DFT results

La2Ga3Ge4 (Cmce)
functional: r2SCAN
interband ε2 at 3 eV: 20
interband ε2 at 5 eV: 7.5

BaFeP2O7 (P2_1/c)
functional: r2SCAN+U
me* (DOS): 25 m_e
conduction-band effective DOS at 300 K: 3.2e+21 per cm³
ΔE to next CB (same spin): 0.00 eV
DOS effective mass m*_DOS (holes): 27 m_e
effective valence band density of states (300 K): 3.6e+21 per cm³
valence-band separation Ev1 − Ev2 within the VBM spin channel: 0.00 eV

Y2Ti4Al3C3 (C2/c)
functional: r2SCAN
DOS-weighted average of E − EF over occupied C 2p states: -2.98 eV

NaCu2SnF8 (Cmmm)
functional: r2SCAN
shortest Sn–F distance: 1.96 Å
shortest Cu–F distance: 1.98 Å
shortest Na–F distance: 2.13 Å

Zr6Co2Ag (Immm)
functional: r2SCAN
Drude plasma energy ħΩ_p: 1.71 eV
vF,rms: 1.67 ×10⁵ m/s
ρλ: 30.4 ×10⁻¹⁶ Ω m²
lowest free-carrier plasma energy: 1.67 eV
ωp,max: 1.77 eV
resistivity scaling figure of merit ρλ for the best axis: 28.6 ×10⁻¹⁶ Ω m²

C12H11BrN2O (P-1)
functional: r2SCAN+rVV10 shifted to the HSE06 gap
refractive index at 589 nm in a direction 45° from the b axis: 1.69
refractive index for 589 nm light polarised at an angle of 35° to the a-axis: 1.84
refractive index at 589 nm at 41° to the c axis: 1.98

SrLaMnSbO6 (Pc)
functional: r2SCAN+U
b-axis hole mass mh,b: 4.0 m_e
hole eff. mass (9° from a): 4.1 m_e
hole eff. mass (9° from ab-plane normal): 6.2 m_e

NiSnSe4 (C2/m)
functional: HSE06
calculated band-gap energy: 0.00 eV